Crystal & Space group & System & Functional & Remark & Net magnetic moment [μB/atom] \\
\hline
U₂RhC₂ & I4/mmm, tetragonal & (0 0 1) face, 18.5 Å thin film & PBEsol+SOC & doubtful & 0.26 \\
Fe₂NiAs & I4̄, tetragonal & (1 1 0) face, 12.9 Å thin film & r2SCAN & - & 1.33 \\
Rb₂RuCl₄Br₂ & I4/mmm, tetragonal & (1 0 0) face, 10.7 Å thin film & r2SCAN & - & 0.22 \\
MnRhCoZn & F-43m & - & PBEsol & - & 0.81 \\